Computed values

- reaction Ru(CH2CHCH2)2(cod)* → Ru(CH2CHCH2)(CH2CHCH)(cod)* + H* on Ru(0001) precovered with 7.5 NH per nm², 1.59 nm² cell, cod: 1,5-cyclooctadiene: harmonic transition-state theory on r2SCAN+rVV10//rev-vdW-DF2 (remark: the same calculation in rev-vdW-DF2 missed its lab check on clean surfaces' barriers; the layer has a lower arrangement that the search missed; any barrier to entering the layer is left out; may be too fast, as any rise to the separated fragments isn't counted) log10 of the reaction probability per collision from the gas (300 °C, if the layer doesn't block it) 0.0
- Ni(iPr-amd)2* → Ni(CH3CH(CH3)NC(CH3)NC(CH3)CH3)(iPr-amd)* + H* on the mixed Al/Ni-terminated NiAl(110) surface bearing 3.0 C2H5 per nm², 1.64 nm² cell, iPr-amd: N,N'-diisopropylacetamidinate: harmonic transition-state theory on RPBE//rev-vdW-DF2 (remark: may be too fast, as any rise to the separated fragments isn't counted) log10 of the reaction probability per collision from the gas (300 °C, if the layer doesn't block it) -36.0
- reaction chd* → cyclo[CH2CHCHCHCHCH]* + H* on Rh(111) precovered with 11.9 H per nm², 1.01 nm² cell, chd: 1,3-cyclohexadiene: harmonic transition-state theory on rev-vdW-DF2 (remark: this method missed its lab check on clean surfaces' barriers; any barrier to entering the layer is left out; may be too fast, as any rise to the separated fragments isn't counted) log10 of the reaction probability per collision from the gas (300 °C, if the layer doesn't block it) 0.0
- *(CH3)2NNH2 → *CH3N(CH2)NH2 + *H on Mo(110) predosed with chlorine to 8.0 atoms nm⁻², simulation cell of 1.12 nm² in the surface plane: harmonic transition-state theory on rev-vdW-DF2 (remark: this method missed its lab check on clean surfaces' barriers; the barrier may be too high, as the path starts above the reactants' lowest state; may be too fast, as any rise to the separated fragments isn't counted) log10 of the reaction probability per collision from the gas (300 °C, if the layer doesn't block it) -10.6